DFT results

Formula	Space group	Case	Theory	Remark	B_0 [GPa]
Fe5Co2Ni	R3m	-	PET-OMat-S (machine-learned potential)	-	173
Sr2YScCu4Zn4	C2/m	-	PET-OMat-S (machine-learned potential)	-	51
In2Ga5Sb7	R3m	-	PET-OMat-S+D3(BJ) (machine-learned potential)	-	47
MoCo4Al5	P4/mmm	-	PET-OMat-S (machine-learned potential)	-	178
MnCu3Al2	P4/mmm	-	MACE-MPA-0 (machine-learned potential)	not the ground state	126
intermetallic Lu3PdNi2	#123	-	GGA-PBEsol	-	108
iron telluride (Fe3Te4)	#12	-	PET-OMat-S (machine-learned potential)	not the ground state	73
Be3HgS4	P-43m	on the lattice of Be3HgSe4	SevenNet-0 (machine-learned potential)	-	39
cesium tantalum bromide (CsTaBr6)	#12	-	GGA-PBEsol	-	7
zirconium tantalum tungsten carbide (ZrTaW2C4)	#12	-	MACE-MPA-0 (machine-learned potential)	-	282
MgSb4O8	#2	-	MACE-MPA-0 (machine-learned potential)	-	75
calcium silver sulfide (CaAg2S2)	#164	-	PET-MAD-S 1.6 (machine-learned potential)	-	61